DFT results

compound  symmetry  theory  E above hull [meV atom⁻¹]  cohesive energy per atom [eV/atom]  calculated density [g/cc]  formation energy E_f calculated with spin–orbit coupling (SOC) [eV/atom]
Mg2KCs2I7  No. 139  r2SCAN+rVV10  61  2.81  4.10  -1.437